{"compound": "alpha-alumina", "space_group": "#167", "system": "V_Al-Ge_Al, charge 0, spin 1, about C1 symmetry, nucleus: Al with 6 O at 1.79 to 2.04 Å, 1.94 Å from the atom with the most spin, mean of 2 alike", "method": "r2SCAN on HSE06 geometries", "remark": "the ground state is unsure", "aluminum-27 nuclear quadrupole coupling eQV_zz/h [MHz]": -2.42, "spin-up minus spin-down electron count in the atom's Voronoi cell [electrons]": -0.006}